Computed values

Crystal; Symmetry; Case; Theory; Remark; Result
Li3Cl2At; Imm2; -; r²SCAN+D3(BJ); doubtful: it includes the strain energy of another functional's geometry; enthalpy of formation -1.84 eV per atom
ordered PbSe0.5Te0.5; R-3m; -; LDA; -; V/N 29.8 A^3/atom
Cs5AgCl4; I4/mmm; +1.6% uniaxial strain along [001]; r²SCAN+SOC; -; "total energy per atom referenced to zero strain 0.922 meV per atom; longitudinal stress in uniaxial tension (+) or compression (−) 0.397 GPa"
ScGa2AlO6; R-3; -; PBEsol; -; V/N 10.2 A^3/atom
KNaCdTe2; I-4m2; -; PBEsol; doubtful; static k value 17.0
Mg2HgZn3S6; P3m1; -; r²SCAN+rVV10; -; calculated band gap Eg 1.44 eV
Mo2PdSi3; Amm2; on the lattice of Mo2GeSi3; r2SCAN; -; "avg. NN distance rNN 2.573 Å; mean distance between the palladium site and the 10 closest atoms 2.649 Å"
Ga2Al2As3Sb; C2; -1% biaxial strain in the (001) plane; r2SCAN; -; "total energy per atom referenced to zero strain 2.037 meV per atom; average of the two in-plane principal stresses (tension taken as positive) -1.357 GPa"
BaSr2Cd; I4/mmm; -; PET-OMat-S (machine-learned potential); -; enthalpy of formation -0.17 eV per atom
Ca2NiPtGa; Cm; -; PBEsol; -; "mean density of states in a window of roughly ±0.4 eV centred on EF 0.517 states/eV per atom; highest phonon frequency at q = 0 for the cell used in the calculation 236.9 cm-1; ΔH_mix relative to Ca2Ni2Ga (Immm) and Ca2Pt2Ga (Immm) -15.69 meV per atom"
AlYPd2; P4/mmm; -; PBEsol; -; calculated band gap Eg 0.00 eV
Li2BaCaSb2; P-3m1; on the lattice of Li2BaCaAs2; PBEsol; -; "avg. NN distance rNN 2.808 Å; mean distance between the antimony site and the 3 closest atoms 2.638 Å"
ordered Sn0.5Si0.5P; I-42d; -; LDA; doubtful: it includes the strain energy of another functional's geometry; enthalpy of formation 0.03 eV per atom
HfZrTiSe6; Cm; -; HSE06+D3(BJ); -; calculated band gap Eg 0.37 eV
Li2GeMoN4; I-4; +2% biaxial strain in the (001) plane, other dimensions held; r2SCAN; without LO-TO splitting; highest Γ-point phonon frequency 919 cm-1
Nb3V2Zn; Cmmm; -; HSE06; doubtful: it relaxed to a cell whose proportions differ from the given one's by over 8%; V/N 15.9 A^3/atom
Au2AgPd3In2; C222; -; PBEsol; -; V/N 16.6 A^3/atom
Ti3Si4; I4/mmm; -; PET-OMat-S (machine-learned potential); -; V/N 14.8 A^3/atom
Ni2Ge; P63/mmc; +1% biaxial strain in the (0001) plane; PET-OMat-S (machine-learned potential); -; "total energy per atom referenced to zero strain 2.776 meV per atom; average of the two in-plane principal stresses (tension taken as positive) 3.697 GPa"
Sc2NiAl; Pmm2; -; PET-OMat-S (machine-learned potential); -; "G_VRH 32.30 GPa; E_VRH 85.02 GPa; Poisson's ratio (Voigt–Reuss–Hill average) 0.316; longitudinal sound speed in the polycrystalline material 5.420 km/s; transverse elastic wave velocity in the polycrystal 2.810 km/s; θD from the mean sound velocity 358.5 K"
Ni2CuTi; I4/mmm; -; PET-OMat-S (machine-learned potential); -; V/N 12.1 A^3/atom
Ni8Sn; I4/mmm; -1.5% biaxial strain in the (001) plane; r2SCAN; -; out-of-plane strain ε⊥ for the (001) orientation 1.740 %
CuNi3In4; Im-3m; -; r²SCAN+rVV10; -; enthalpy of formation -0.08 eV per atom
LT-TiPtGe; -; -1.5% biaxial strain in the (110) plane; r2SCAN; -; V/N 17.2 A^3/atom